{"formula": "La₂RhPd₃Al₄", "sg": "P-4m2, No. 115", "xc": "r2SCAN", "width of the photon-energy range with hyperbolic dispersion [eV]": 0.00, "average interband ε₂ between 800 and 2500 nm": 42}